formula  symmetry  theory  result
TaAl  R-3m  PBE  density 9.956 g cm⁻³; mean NN distance 2.889 angstrom; lattice parameter a 2.922 angstrom; lattice parameter c 14.07 angstrom; ⟨dNN⟩ (Ta site, 12-fold coordination) 2.905 angstrom
Ru2CO  P-6m2  MACE-MPA-0 (machine-learned potential)  mean atomic volume 10.1 Å³ per atom